Crystal; Method; Remark; Result
SnSe(010) (Cmcm) on top of orthorhombic RuSb2(101); r2SCAN+rVV10 with HSE06 band edges; -; "barrier height for holes going from SnSe to RuSb2 -0.30 eV; barrier height for electrons going from RuSb2 to SnSe -0.33 eV"
RuAl(110) on Zr-ended CaZrO3(010) (orthorhombic perovskite structure); r2SCAN+rVV10 with HSE06 band edges; -; Schottky barrier height for electrons 2.07 eV
2D heterostructure ZrSeS/GeSe; r2SCAN+rVV10 with HSE06 band edges; unreliable, as it has next to no gap; barrier height for electrons going from GeSe to ZrSeS -1.465 eV
cubic FeCo(110) on top of tetragonal SrTiN2(001); r2SCAN+rVV10; -; "shortest nearest-neighbor distance across the interface 1.97 angstrom; potential step due to the interface dipole 3.26 eV"
2D heterostructure WTeS/MoSSe; r2SCAN+rVV10 with HSE06 band edges; this method failed a lab check: barrier for holes; barrier height for holes going from MoSSe to WTeS 0.424 eV
Hf4CuSi4/F-terminated diamond(110) Schottky contact; r²SCAN; -; interface energy per unit area -3.80 J m-2
TaB2/3C-SiC(001) Schottky contact; r2SCAN with HSE06 band edges; this method failed its lab check; "Schottky barrier height for electrons 0.47 eV; Schottky barrier height for holes 1.75 eV"
monolayer SnS in contact with Sc(10-10); r2SCAN+rVV10 with HSE06 band edges; "the sheet didn't stay whole; this method failed a lab check: a barrier's change between two contacts, against spectra"; "Schottky barrier height for electrons 0.801 eV; Schottky barrier height for holes 1.337 eV"
tetragonal TiAl(101)/triclinic Mg2V2O7(010) interface; r2SCAN+rVV10 with HSE06 band edges; this method failed a lab check: a barrier's change between two metals on one substrate; "Schottky barrier height for electrons 0.49 eV; Schottky barrier height for holes 3.73 eV"
Pm-3m KZnF3(100) on R-3m AgScO2(01-12); r2SCAN+rVV10; -; "work of separation per unit area 1.00 J m-2; shortest nearest-neighbor distance across the interface 1.94 angstrom; potential step due to the interface dipole -0.07 eV"
Al0.375Ga0.625N/Al0.75Ga0.25N on Al0.5625Ga0.4375N(0001); HSE06 + spin-orbit coupling; this method failed a lab check: barrier for holes; barrier height for holes going from Al0.375Ga0.625N to Al0.75Ga0.25N 0.247 eV
AlAs/AlAs1−xPx (x = 0.8125) interface, strained to GaAs (001); HSE06 + spin-orbit coupling; -; "barrier height for electrons going from AlAs to AlAs0.1875P0.8125 -0.390 eV; barrier height for holes going from AlAs to AlAs0.1875P0.8125 0.273 eV; calculated band gap E_g of AlAs 1.971 eV; calculated band gap E_g of AlAs0.1875P0.8125 1.854 eV"